First-principles data

HfPd14Ag [P4/mmm], neutral Pd vacancy (site 2 of 5), 32-atom cell
functional: DFT (r2SCAN)
electronic DOS in a window of about ±0.4 eV centered on the Fermi energy: 1.034 states/eV per atom

cubic Cr4ScTa [#216], Zr-on-Sc substitution (ZrSc), substituted fraction x = 1/4
functional: DFT (r2SCAN)
electronic DOS in a window of about ±0.4 eV centered on the Fermi energy: 0.577 states/eV per atom

Ti2NbMo3N6 [R3], B substituting for N (site 1 of 2), 1 in 24
functional: DFT-PBEsol
electronic DOS in a window of about ±0.4 eV centered on the Fermi energy: 0.328 states/eV per atom

triclinic C6Nb2Ta3Ti [#1], neutral Ti on the Nb site (TiNb) (site 1 of 2), cell size N_atoms = 24
functional: hybrid DFT (HSE06)
electronic DOS in a window of about ±0.4 eV centered on the Fermi energy: 0.272 states/eV per atom

orthorhombic IrMn2O4 [#65]
functional: hybrid DFT (HSE06)
electronic DOS in a window of about ±0.4 eV centered on the Fermi energy: 0.194 states/eV per atom
spin polarization near the Fermi level: 95.94 %
largest local spin magnetic moment μ_spin: 4.166 μB

rhombohedral Be17Ta2 [#166], neutral Be on the Ta site (BeTa), cell size N_atoms = 38
functional: WC
electronic DOS in a window of about ±0.4 eV centered on the Fermi energy: 0.157 states/eV per atom

rhombohedral CuO3Sn [#148]
functional: DFT-PBEsol
electronic DOS in a window of about ±0.4 eV centered on the Fermi energy: 0.483 states/eV per atom
spin polarization near the Fermi level: -81.84 %
largest local spin magnetic moment μ_spin: 0.614 μB

CaRu6P4 [P-6m2]
functional: hybrid DFT (HSE06)
electronic DOS in a window of about ±0.4 eV centered on the Fermi energy: 0.335 states/eV per atom